## GaN(1-100) with an overlayer of SiO$_2$, N vacancy (charge +1; 3.4 Å into the GaN from the interface; nearest its centre are Ga at 1.9 Å, Ga at 1.9 Å and Ga at 2.0 Å) in a stack
PBEsol on HSE06 geometries results
remark: atoms' shifts narrowly missed their lab check; one small model of the interface
defect-induced Ga 2p XPS binding energy shift in the initial-state approximation, averaged over 2 atoms located 1.9 Å from the center of the defect: 0.84 eV
defect-induced initial-state Ga 2p core-level shift for one atom 2.0 Å from the defect center: 0.94 eV
defect-induced initial-state Ga 2p core-level shift for one atom 2.4 Å from the defect center: 1.23 eV
defect-induced N 1s XPS binding energy shift in the initial-state approximation, averaged over the 2 atoms forming the lower-valued of 2 sets located 3.1 Å from the center of the defect: 0.54 eV
initial-state N 1s core-level shift (CLS) in binding energy due to the defect for a single atom at 3.1 Å from its centre (higher in value of 2 inequivalent sites there): 0.62 eV
defect-induced N 1s XPS binding energy shift in the initial-state approximation, averaged over the 4 atoms forming the lower-valued of 2 sets located 3.2 Å from the center of the defect: 0.50 eV